* orthorhombic Sb<sub>2</sub>O<sub>5</sub> (Pccn): HSE computed band gap 2.71 eV; vs measured: Sb2O5 (phase not stated): band gap = 3.0 eV (anodic passive film on the metal)
* Zn3(OH)2S2 (Fdd2): HSE computed least direct gap 2.86 eV
* Li3Ta8Co8Ga3Sn5 (R3m): r²SCAN shear modulus 99 GPa, Young's modulus 250 GPa
* tetragonal Cs<sub>12</sub>HfSiTe<sub>2</sub>F<sub>16</sub> (P4/mmm): HSE computed band gap 3.15 eV